Calculated properties

| Formula | Symmetry | Case | Method | Remark | Result |
|---|---|---|---|---|---|
| Sn<sub>2</sub>SiGe<sub>2</sub> | Cm, No. 8 | substitutional phosphorus impurity at the germanium site (P<sub>Ge</sub>) (next to 1 Ge, 1 Si and 2 Sn), 6.25% P | HSE06 | - | DOS within ~0.4 eV of E<sub>F</sub> 0.148 states/eV per atom |
| PdAu14In | Amm2 | neutral Au vacancy (site 4 of 7), 32-atom cell, from the pure elements | HSE06 | doubtful: it includes the strain energy of another functional's geometry | formation energy 0.5 eV |
| Ba<sub>2</sub>CaB<sub>2</sub>Se<sub>5</sub>S | P1, No. 1 | - | HSE06 | - | calculated band gap E<sub>g</sub> 2.7 eV |
| CaSbO<sub>4</sub> | P-1, No. 2 | - | r2SCAN | - | enthalpy of formation -2.0 eV per atom |
| Ga<sub>4</sub>AlP<sub>3</sub>As<sub>2</sub> | F222, No. 22 | - | SG4 | - | electron band mass 0.31 m₀ |
| RbGaSbH | P3m1, No. 156 | neutral rubidium self-interstitial (Rb<sub>i</sub>), 36-atom cell, from the pure elements | LDA | doubtful: it includes the strain energy of another functional's geometry | formation energy 1.3 eV |
| TiRuPtAl | P4mm, No. 99 | (110) surface, 6.6 Å film | r2SCAN | - | work function 4.8 eV |
| NbPo<sub>2</sub>H | R3m, No. 160 | nanosheet, 3 layers | HSE06+D3 | - | calculated minimum direct band gap 1.789 eV |
| NaGaO<sub>2</sub> | I-42d, No. 122 | - | SevenNet-0 (machine-learned potential) | - | enthalpy of formation -1.9 eV per atom |
| VB3 | C2/m | (001) surface, 11.0 Å film | BLYP | - | work function 4.1 eV |
| HfTiSi<sub>2</sub>O<sub>8</sub> | Immm, No. 71 | neutral oxygen vacancy (V<sub>O</sub>) (next to 1 Hf, 1 Si and 1 Ti), 48-atom cell | r2SCAN | doubtful: the moment doesn't fit the electron count, so bands are partly filled on this k-mesh | total spin moment per cell 1.778 μ_B; largest atomic spin magnetic moment 0.470 μ_B |
| CaPtGa | P-6m2, No. 187 | (11-20) surface, 8.6 Å film | MS-PBEl | doubtful: it includes the strain energy of another functional's geometry | surface formation energy 1.0 J m-2 |